With ωB97M-V//ωB97X-D3(BJ), we obtain for the gas-phase dissociative electron attachment e⁻ + Ta(NtBu)(OH) → Ta(OH) + NtBu⁻ (remark: not checked against measurements; spin-contaminated) a thermochemical threshold energy at 0 K of 5.68 eV.
With HSE06 (partly with r2SCAN force constants) + T-matrix and Boltzmann transport, we obtain for Ta on Zn's site in wurtzite ZnO [P63mc] (charge +3, no free-carrier scattering, 1e20 defects/cm³) (remark: the same calculation in r2SCAN missed its lab check on dopants that give free carriers; the defect's scattering is probably a little low; the longest shear waves are probably too slow) a mean phonon-defect scattering rate from the force-constant change alone (0.5 THz) of 0.43 ns⁻¹ and a mean phonon-defect scattering rate from the force-constant change alone (1 THz) of 4.7 ns⁻¹.
With a collision-limit estimate on CCSD(T)//PBE0-D3(BJ), we obtain for the gas-phase reaction NbCl4Br → NbCl4 + Br (remark: not checked against measurements) a log10 of an upper bound on the high-pressure rate constant in s⁻¹ (200 °C) of -6.7, a log10 of an upper bound on the high-pressure rate constant in s⁻¹ (300 °C) of -2.7 and a log10 of an upper bound on the high-pressure rate constant in s⁻¹ (400 °C) of 0.2.
With scalar-relativistic MP2, we obtain for a single gas-phase pair of neutral Na and Ar atoms (state: lowest found, energy reference: free atoms) (remark: not checked against measurements) an interaction energy (2.6 Å apart) of 0.260 eV, an interaction energy (2.8 Å apart) of 0.170 eV, an interaction energy (3 Å apart) of 0.117 eV and an interaction energy (3.25 Å apart) of 0.073 eV.
Calculations on the reaction SiH3(nBu) → SiH2(nBu)* + H* (SiH3(nBu) = butylsilane) on amorphous Al2O3 with 7.2 OH per nm² (1.11 nm² cell) with r2SCAN+rVV10 (remark: this method missed its lab check on barriers; includes a surface proton's move; one patch of a glass that a learned potential made; the slab has a lower form) yield an activation barrier (from the adsorbed state) of 0.96 eV.
Calculations on the reaction SnCl4(g) + H* → SnCl3* + HCl(g) (exchange with a surface group; the two bonds swap partners) at a surface Ge atom on H-terminated Ge(110) (lateral cell area of 1.36 nm²) with HSE06-D3(BJ)//r2SCAN+rVV10 (remark: not checked against measurements) yield an adsorption energy before reaction (negative if bound) of -0.50 eV, a reaction energy (from the separated reactants to the separated products) of -0.58 eV, a reaction energy (from the separated reactants to the adsorbed products, before desorption) of -0.86 eV and a desorption energy of the gaseous product of 0.28 eV.
Calculations on the perovskite modification of SrSnO₃ ((001) epilayer with -3% biaxial strain, sp. gr. I4/mcm) with GGA-PBEsol (remark: not checked against measurements; its symmetry isn't settled) yield a strain energy relative to the stress-free cell of 101.7 meV per formula unit and a mean in-plane stress (positive if tensile) of -5.9 GPa.
With HSE06, we obtain for Sr on Y's site in cubic Y2O3 [Ia-3] (on the 8a site with 6 O neighbours at a mean 2.28 Å) (remark: a lower state may be missing; not checked against measurements) an emission width at 300 K (electron capture at charge 0) of 0.68 eV.
With transition-state theory on RPBE//r2SCAN+rVV10, we obtain for the etch step (*O)SiF3 + CH3F(g) → *OCH3 + SiF4(g) (CH3F breaking the last Si-O back bond; once the site has reacted with 2 HF) on α-cristobalite SiO₂(101) at a surface fluorine density of 4.9 nm⁻² (A = 1.63 nm² per surface cell) (remark: r2SCAN+rVV10 missed its lab check on barriers) a log10 of the rate of crossing the barrier in s⁻¹ (from the gas at 1 Torr, per free site, 25 °C) of -54.8, a log10 of the rate of crossing the barrier in s⁻¹ (from the gas at 1 Torr, per free site, 250 °C) of -30.7 and a log10 of the rate of crossing the barrier in s⁻¹ (from the gas at 1 Torr, per free site, 600 °C) of -17.7.
Calculations on the gas-phase dissociative ionization e⁻ + TiCpCl → TiCl⁺ + Cp + 2 e⁻ with ωB97M-V//ωB97X-D3(BJ) (remark: not checked against measurements; unsure, as CCSD(T) disagrees) yield a thermochemical threshold energy at 0 K of 11.51 eV.
With HSE06+rVV10 on r2SCAN+rVV10 geometries, we obtain for individual Sn atom on a substrate-free, vacancy-free h-BN single layer (remark: the same calculation in r2SCAN+rVV10 missed its lab check) a binding energy (at its deepest site, against the free atom, positive if bound) of 0.53 eV and an energy relative to the free atom (at the transition state for passing through) of 8.52 eV.
With B2GP-PLYP-D3(BJ)//ωB97X-D3(BJ), we obtain for gaseous Rh(NMe2)2 (name: bis(dimethylamido)rhodium) (remark: not checked against measurements; a ground state's spin is unsure; spin-contaminated) an anion vertical detachment energy of 1.04 eV.